DFT results

InGd3S6 [No. 58] was studied in r2SCAN, where its highest magnetic moment on any atom equals 6.99 Bohr magnetons, its magnetisation μ_0M equals 0.00 T and its energy gain of the FM state over the most stable alternative spin configuration equals -2 meV per magnetic atom.
Within r2SCAN, Sc5As2 [No. 63] (remark: the magnetic order is undecided) is found to have a highest magnetic moment on any atom of 0.26 Bohr magnetons, a magnetisation μ_0M of 0.00 T, a magnitude of the spin polarization at the Fermi level of 3 % and an energy gain of the FM state over the most stable alternative spin configuration of 1 meV per magnetic atom.
Li7SrCo10Al12 [Amm2] was studied in r2SCAN (remark: the magnetic order is undecided), where its highest magnetic moment on any atom equals 0.90 Bohr magnetons, its magnetisation μ_0M equals 0.07 T and its magnitude of the spin polarization at the Fermi level equals 7 %.
Within r2SCAN+rVV10, V5Sn6La6S22 [No. 2] is found to have a highest magnetic moment on any atom of 1.78 Bohr magnetons, a magnetisation μ_0M of 0.00 T and a magnitude of the spin polarization at the Fermi level of 0.00 %.